crystal & space group & system & theory & remark & result \\
\hline
Ge$_3$Si$_3$N$_8$ & Pm, no. 6 & neutral Ge-on-Si antisite (Ge$_{\mathrm{Si}}$) (site 1 of 3), 28-atom cell, from the pure elements & PET-OMat-S+D3(BJ) (machine-learned potential) & - & formation energy 2.4 eV \\
WMoTe$_4$ & Pmma, no. 51 & - & PET-OMAD-S (machine-learned potential) & doubtful: it includes the strain energy of another functional's geometry & formation energy -0.1 eV per atom \\
SiGe & Pmma, no. 51 & (100) surface plane, 4.0 Å film, hydrogen-capped & PET-OMAD-S (machine-learned potential) & - & surface energy relative to the bulk and H2 molecules 0.216 J/m² \\
TiMoSi$_2$ & Pmn2$_1$, no. 31 & - & PET-OMat-S (machine-learned potential) & - & bulk modulus 171 GPa \\
B33 ZrNi & - & (010) surface plane, 4.9 Å film & LDA & - & density of states within about 0.2 eV of the Fermi level 1.066 states/eV per atom \\
ZnNi$_3$O$_4$ & R-3m, no. 166 & neutral Zn vacancy (V$_{\mathrm{Zn}}$), 32-atom cell & PBEsol+U & doubtful: the moment doesn't fit the electron count, so bands are partly filled on this k-mesh & net spin moment of the cell 1.262 μB; largest spin moment on one atom 1.645 μB \\
Ta$_2$NbSi$_6$ & C222, no. 21 & - & PBE & - & density 7.834 g/cm³; mean distance to the nearest neighbour 2.583 Å; lattice constant a 4.807 Å; lattice constant b 8.329 Å; lattice constant c 6.600 Å; mean distance from Ta to its 10 nearest neighbours 2.714 Å \\
GaAlB$_2$N$_4$ & P3m1, no. 156 & - & RPBE & - & calculated smallest direct gap 3.697 eV \\
chalcopyrite copper indium disulfide & - & Ag-for-Cu substitution (Ag$_{\mathrm{Cu}}$), 1 in 8 & PBE & - & calculated gap between filled and empty levels 0.020 eV \\
hexagonal close-packed lutecium & - & - & WC & - & density of states within about 0.2 eV of the Fermi level 1.732 states/eV per atom; mean Fermi velocity 2.963 10⁵ m/s \\
HfZrN$_2$ & Pmmn, no. 59 & (100) surface plane, 9.4 Å film & PBE & - & work function 3.8 eV \\
Hf$_3$TiS$_8$ & P2/m, no. 10 & atomically thin sheet, 2 layers & LDA & - & electron affinity 5.7 eV \\
CoCu & P-6m2, no. 187 & (11-20) surface plane, 4.9 Å film & PBE & - & density of states within about 0.2 eV of the Fermi level 1.098 states/eV per atom; spin polarisation near the Fermi level -65.20 %; largest spin moment on one atom 1.834 μB \\
GaAlSb$_2$ & Pmc2$_1$, no. 26 & (010) surface plane, 7.6 Å film & PBE & - & electron affinity 4.0 eV \\
InAlO$_3$ & C2/m, no. 12 & (100) surface plane, 12.6 Å film & PBEsol & - & surface energy 0.5 J/m² \\
CsRbO6Cl2 & R3m & I substituting for Cl (site 2 of 2), 1 in 6 & PBE & doubtful & substitution energy -1.0 eV \\